First-principles data

Task: estimate the r2SCAN-D4/SMD//B3LYP-D4 with no outer waters and a literature proton hydration energy result for the reaction [Pt(OH)$_2$(H$_2$O)$_4$]²⁺ ⇌ [Pt(OH)$_3$(H$_2$O)$_3$]⁺ + H⁺ in aqueous solution (remark: the same calculation in ωB97M-V/SMD missed its lab check; the method's mean absolute error on like measurements is 4.0 log units).
Answer: negative base-10 logarithm of the acid dissociation constant at 25 °C -8.1

Task: estimate the r2SCAN-D4/SMD//B3LYP-D4 with no outer waters and a literature proton hydration energy result for the acid dissociation [Ir(OH)$_4$(H$_2$O)$_2$]⁻ ⇌ [Ir(OH)$_5$(H$_2$O)]²⁻ + H⁺ in aqueous solution (remark: the same calculation in ωB97M-V/SMD missed its lab check; the method's mean absolute error on like measurements is 4.0 log units).
Answer: negative base-10 logarithm of the acid dissociation constant at 25 °C 14.8

Q: What does r2SCAN-D4/SMD//B3LYP-D4 with no outer waters and a literature proton hydration energy give for the aqueous equilibrium [SbCl2(OH)(H2O)] ⇌ [SbCl2(OH)2]⁻ + H⁺ (remark: the same calculation in ωB97M-V/SMD missed its lab check; the method's mean absolute error on like measurements is 4.0 log units)?
A: The negative base-10 logarithm of the acid dissociation constant at 25 °C is 1.6.

Task: estimate the r2SCAN-D4/SMD//B3LYP-D4 with no outer waters and a literature proton hydration energy result for the acid ionization [CrF$_3$(H$_2$O)$_3$](aq) ⇌ H⁺(aq) + [CrF$_3$(OH)(H$_2$O)$_2$]⁻(aq) (remark: the same calculation in ωB97M-V/SMD missed its lab check; the method's mean absolute error on like measurements is 4.0 log units; a structure keeps a stray imaginary mode).
Answer: negative base-10 logarithm of the acid dissociation constant at 25 °C 7.9

Task: estimate the LC-ωPBE-D3(BJ)/SMD//B3LYP-D4 with no outer waters and a literature proton hydration energy result for the aqueous equilibrium [Ga(NH3)(H2O)5]³⁺ ⇌ [Ga(NH3)(OH)(H2O)4]²⁺ + H⁺ (remark: the same calculation in ωB97M-V/SMD missed its lab check; the method's mean absolute error on like measurements is 4.1 log units).
Answer: negative base-10 logarithm of the acid dissociation constant at 25 °C -1.7

Q: What does ωB97M-V/SMD//B3LYP-D4 with 12 explicit outer waters plus a DLPNO-CCSD(T) correction found without them give for the equilibrium [Ge(C$_6$H$_4$O$_2$)(OH)$_3$]⁻(aq) + H$_2$O ⇌ [Ge(C$_6$H$_4$O$_2$)(OH)$_4$]²⁻(aq) + H⁺(aq) (ligand, in any protonation state: catecholate) (remark: the same calculation in ωB97M-V/SMD missed its lab check; the method's mean absolute error on like measurements is 1.9 log units)?
A: The negative base-10 logarithm of the acid dissociation constant at 25 °C is 10.2.

Task: estimate the ωB97M-V/C-PCM//B3LYP-D4 with no outer waters and a literature proton hydration energy result for the acid dissociation [TaF$_2$(OH)$_4$]⁻ ⇌ [TaOF$_2$(OH)$_3$]²⁻ + H⁺ in aqueous solution (remark: the same calculation in ωB97M-V/SMD missed its lab check).
Answer: negative base-10 logarithm of the acid dissociation constant at 25 °C 12.9

Task: estimate the r2SCAN-D4/SMD//B3LYP-D4 with 12 explicit outer waters result for H⁺ release from aqueous [Ga(C$_6$H$_4$O$_2$)(H$_2$O)$_4$]⁺ to form dissolved [Ga(C$_6$H$_4$O$_2$)(OH)(H$_2$O)$_3$] (ligand, in any protonation state: catecholate) (remark: the same calculation in ωB97M-V/SMD missed its lab check; the method's mean absolute error on like measurements is 2.6 log units).
Answer: negative base-10 logarithm of the acid dissociation constant at 25 °C 3.4

Q: What does ωB97M-V/SMD//B3LYP-D4 with no outer waters and a literature proton hydration energy give for the aqueous equilibrium [Pd(NO3)(H2O)3]⁺ ⇌ [Pd(NO3)(OH)(H2O)2] + H⁺ (ligand, in any protonation state: nitrate) (remark: this method missed its lab check; the method's mean absolute error on like measurements is 4.1 log units)?
A: The negative base-10 logarithm of the acid dissociation constant at 25 °C is 0.1 and the standard Gibbs free energy of reaction at 25 °C is 0.4 kJ/mol.

Task: estimate the ωB97M-V/SMD//B3LYP-D4 with no outer waters and a literature proton hydration energy result for the reaction [Mn(OH)(H$_2$O)$_5$]²⁺ ⇌ [Mn(OH)$_2$(H$_2$O)$_4$]⁺ + H⁺ in aqueous solution (remark: this method missed its lab check; the method's mean absolute error on like measurements is 4.1 log units).
Answer: negative base-10 logarithm of the acid dissociation constant at 25 °C -2.1 and standard Gibbs free energy of reaction at 25 °C -12.0 kJ/mol

Task: estimate the DLPNO-CCSD(T)/CBS//B3LYP-D4 plus ωB97M-V/SMD solvation with no outer waters and a literature proton hydration energy result for the deprotonation of C$_6$H$_{16}$NO$_3$⁺ to C$_6$H$_{15}$NO$_3$ and H⁺ in aqueous solution (ligand, in any protonation state: triethanolamine) (remark: the same calculation in ωB97M-V/SMD missed its lab check; the method's mean absolute error on like measurements is 3.2 log units).
Answer: negative base-10 logarithm of the acid dissociation constant at 25 °C 11.5

Q: What does ωB97M-V/C-PCM//B3LYP-D4 with no outer waters and a literature proton hydration energy give for the aqueous equilibrium C3H4N2 ⇌ C3H3N2⁻ + H⁺ (ligand, in any protonation state: imidazole) (remark: the same calculation in ωB97M-V/SMD missed its lab check)?
A: The negative base-10 logarithm of the acid dissociation constant at 25 °C is 17.7.

Q: What does ωB97M-V/C-PCM//B3LYP-D4 with no outer waters and a literature proton hydration energy give for the aqueous equilibrium [VO(O2)2(H2O)]⁻ ⇌ [VO(O2)2(OH)]²⁻ + H⁺ (ligand, in any protonation state: peroxide) (remark: the same calculation in ωB97M-V/SMD missed its lab check)?
A: The negative base-10 logarithm of the acid dissociation constant at 25 °C is 10.9.

Q: What does LC-ωPBE-D3(BJ)/SMD//B3LYP-D4 with no outer waters and a literature proton hydration energy give for [In(C$_2$H$_3$N$_3$)(H$_2$O)$_5$]3+ = [In(C$_2$H$_3$N$_3$)(OH)(H$_2$O)$_4$]2+ + H+ (aqueous) (ligand, in any protonation state: 1,2,4-triazole) (remark: the same calculation in ωB97M-V/SMD missed its lab check; the method's mean absolute error on like measurements is 4.1 log units)?
A: The negative base-10 logarithm of the acid dissociation constant at 25 °C is 1.1.

Q: What does PBE0-D3(BJ)/SMD//B3LYP-D4 with no outer waters and a literature proton hydration energy give for the aqueous equilibrium [Ru(H2O)6]³⁺ ⇌ [Ru(OH)(H2O)5]²⁺ + H⁺ (remark: the same calculation in ωB97M-V/SMD missed its lab check; the method's mean absolute error on like measurements is 4.1 log units)?
A: The negative base-10 logarithm of the acid dissociation constant at 25 °C is -5.2.

Task: estimate the ωB97M-V/SMD//B3LYP-D4 with no outer waters and a literature proton hydration energy result for the aqueous equilibrium [Co(HO2)(H2O)5]²⁺ ⇌ [Co(O2)(H2O)5]⁺ + H⁺ (ligand, in any protonation state: peroxide) (remark: this method missed its lab check; the method's mean absolute error on like measurements is 4.1 log units; a ligand is largely a radical, so the oxidation state is only formal).
Answer: negative base-10 logarithm of the acid dissociation constant at 25 °C -4.5 and standard Gibbs free energy of reaction at 25 °C -25.7 kJ/mol

Task: estimate the PBE0-D3(BJ)/SMD//B3LYP-D4 with no outer waters and a literature proton hydration energy result for the acid ionization [WO$_2$Cl(OH)(H$_2$O)$_2$](aq) ⇌ H⁺(aq) + [WO$_2$Cl(OH)$_2$(H$_2$O)]⁻(aq) (remark: the same calculation in ωB97M-V/SMD missed its lab check; the method's mean absolute error on like measurements is 4.1 log units).
Answer: negative base-10 logarithm of the acid dissociation constant at 25 °C 0.4

Task: estimate the LC-ωPBE-D3(BJ)/SMD//B3LYP-D4 with no outer waters and a literature proton hydration energy result for the aqueous equilibrium [Cu(C3H2O4)(H2O)2]⁻ ⇌ [Cu(C3H2O4)(OH)]²⁻ + H2O + H⁺ (ligand, in any protonation state: malonate) (remark: the same calculation in ωB97M-V/SMD missed its lab check; the method's mean absolute error on like measurements is 4.1 log units).
Answer: negative base-10 logarithm of the acid dissociation constant at 25 °C 10.5

Task: estimate the PBE0-D3(BJ)/SMD//B3LYP-D4 with 12 explicit outer waters result for the acid ionization [Co(OH)$_3$(H$_2$O)$_3$](aq) ⇌ H⁺(aq) + [Co(OH)$_4$(H$_2$O)$_2$]⁻(aq) (remark: the same calculation in ωB97M-V/SMD missed its lab check; the method's mean absolute error on like measurements is 2.2 log units).
Answer: negative base-10 logarithm of the acid dissociation constant at 25 °C 7.1

Q: What does ωB97M-V/SMD//B3LYP-D4 with no outer waters and a literature proton hydration energy give for the reaction [Al(NO$_3$)(H$_2$O)$_5$]²⁺ ⇌ [Al(NO$_3$)(OH)(H$_2$O)$_4$]⁺ + H⁺ in aqueous solution (ligand, in any protonation state: nitrate) (remark: this method missed its lab check; the method's mean absolute error on like measurements is 4.1 log units)?
A: The negative base-10 logarithm of the acid dissociation constant at 25 °C is -2.4 and the standard Gibbs free energy of reaction at 25 °C is -13.8 kJ/mol.

Q: What does r2SCAN-D4/SMD//B3LYP-D4 with 12 explicit outer waters give for H⁺ release from aqueous [Al(C$_6$H$_6$O$_7$)(H$_2$O)$_3$]⁺ to form dissolved [Al(C$_6$H$_5$O$_7$)(H$_2$O)$_3$] (ligand, in any protonation state: citrate) (remark: the same calculation in ωB97M-V/SMD missed its lab check; the method's mean absolute error on like measurements is 2.6 log units)?
A: The negative base-10 logarithm of the acid dissociation constant at 25 °C is 2.1.

Task: estimate the ωB97M-V/C-PCM//B3LYP-D4 with no outer waters and a literature proton hydration energy result for the aqueous equilibrium [WOF4(H2O)] ⇌ [WOF4(OH)]⁻ + H⁺ (remark: the same calculation in ωB97M-V/SMD missed its lab check).
Answer: negative base-10 logarithm of the acid dissociation constant at 25 °C -7.8

Task: estimate the ωB97M-V/SMD//B3LYP-D4 with no outer waters and a literature proton hydration energy result for the acid dissociation [NiF$_3$(H$_2$O)$_3$]⁻ ⇌ [NiF$_3$(OH)(H$_2$O)$_2$]²⁻ + H⁺ in aqueous solution (remark: this method missed its lab check; the method's mean absolute error on like measurements is 4.1 log units; a species may have a lower form).
Answer: negative base-10 logarithm of the acid dissociation constant at 25 °C 16.0 and standard Gibbs free energy of reaction at 25 °C 91.1 kJ/mol

Q: What does PBE0-D3(BJ)/SMD//B3LYP-D4 with 12 explicit outer waters give for the acid dissociation [ZnF$_3$(H$_2$O)$_2$]⁻ ⇌ [ZnF$_3$(OH)(H$_2$O)]²⁻ + H⁺ in aqueous solution (remark: the same calculation in ωB97M-V/SMD missed its lab check; the method's mean absolute error on like measurements is 2.2 log units)?
A: The negative base-10 logarithm of the acid dissociation constant at 25 °C is 9.2.